Computed values

Ge2P3N (P2_1, No. 4) was studied in DFT-LDA (remark: doubtful: the cell and its end members may not have kept one structure), where its formation energy referenced to the Pa-3 phases of GeN2 and GeP2 equals 101.5 meV atom⁻¹.